First-principles data

Q: What does GGA-PBE give for PtMoMg (space group No. 216)?
A: The magnetization M is 0.00 μB per atom.

Q: What does r²SCAN give for LiNaO (space group No. 194)?
A: The magnetization M is 0.00 μB per atom.

Q: What does r2SCAN+rVV10 give for AuLiF₄ (space group No. 84)?
A: The magnetization M is 0.00 μB per atom.

Q: What does GGA-PBEsol give for CuSb (space group No. 194)?
A: The magnetization M is 0.00 μB per atom.

Q: What does r2SCAN+rVV10 give for AlPdHf₄ (space group No. 97)?
A: The magnetization M is 0.00 μB per atom.

Task: estimate the r²SCAN result for Y₇Ca₂As₆ (space group No. 164).
Answer: magnetization M 0.00 μB per atom

Task: estimate the r2SCAN+rVV10 result for IOCl (space group No. 4).
Answer: magnetization M 0.00 μB per atom

Q: What does r2SCAN+rVV10 give for Rb2NaYI6 (space group Fm-3m)?
A: The magnetization M is 0.00 μB per atom.

Task: estimate the r²SCAN result for Cd₆Cs₂As₅ (space group No. 139).
Answer: magnetization M 0.00 μB per atom

Q: What does r²SCAN give for RhLi₂As (space group No. 216)?
A: The magnetization M is 0.00 μB per atom.

Q: What does GGA-PBEsol give for Rh₄MgY (space group No. 186)?
A: The magnetization M is 0.00 μB per atom.

Task: estimate the r2SCAN+rVV10 result for Ge₃Se₂Br₂ (space group No. 4).
Answer: magnetization M 0.00 μB per atom

Q: What does r²SCAN give for ZnHf₂ (space group No. 139)?
A: The magnetization M is 0.00 μB per atom.

Task: estimate the r2SCAN+rVV10 result for Sn₂Rb₂O₃ (space group No. 59).
Answer: magnetization M 0.00 μB per atom

Task: estimate the HSE06+D3 result for Sn₂CsBr₅ (space group No. 140).
Answer: magnetization M 0.00 μB per atom

Q: What does r2SCAN+rVV10 give for Nb₃Te₂ (space group No. 139)?
A: The magnetization M is 0.00 μB per atom.

Q: What does r2SCAN+rVV10 give for Cs3SbSe4 (space group Cmc21)?
A: The magnetization M is 0.00 μB per atom.

Q: What does r²SCAN give for Ti₂Ge₂AsTe (space group No. 99)?
A: The magnetization M is 0.00 μB per atom.

Task: estimate the r²SCAN result for UHgSr₂O₆ (space group No. 166).
Answer: magnetization M 0.00 μB per atom

Task: estimate the r²SCAN result for CdMg₂ (space group No. 141).
Answer: magnetization M 0.00 μB per atom

Q: What does rev-vdW-DF2 give for Li2BeF4 (space group I-42m)?
A: The magnetization M is 0.00 μB per atom.

Task: estimate the r2SCAN+rVV10 result for Cs2TlBiCl6 (space group Fm-3m).
Answer: magnetization M 0.00 μB per atom

Q: What does optB86b-vdW give for GaCuCl₄ (space group No. 112)?
A: The magnetization M is 0.00 μB per atom.

Q: What does r2SCAN+rVV10 give for Ga₂BaSe₄ (space group No. 66)?
A: The magnetization M is 0.00 μB per atom.

Task: estimate the rev-vdW-DF2 result for NaHS·H₂O (space group No. 12).
Answer: magnetization M 0.00 μB per atom

Q: What does r²SCAN give for NbAlO₄ (space group No. 109)?
A: The magnetization M is 0.00 μB per atom.

Task: estimate the r²SCAN result for NaLi5Sb2 (space group P4/mmm).
Answer: magnetization M 0.00 μB per atom

Q: What does r2SCAN+rVV10 give for Bi₂O₅Te (space group No. 36)?
A: The magnetization M is 0.00 μB per atom.

Q: What does r²SCAN give for MnNiSbAs (space group P3m1)?
A: The magnetization M is 0.00 μB per atom.

Task: estimate the HSE result for HfLiON (space group No. 123).
Answer: magnetization M 0.00 μB per atom

Q: What does r²SCAN give for AuCuPt₂ (space group No. 166)?
A: The magnetization M is 0.00 μB per atom.

Q: What does r2SCAN+rVV10 give for BaCN₂ (space group No. 58)?
A: The magnetization M is 0.00 μB per atom.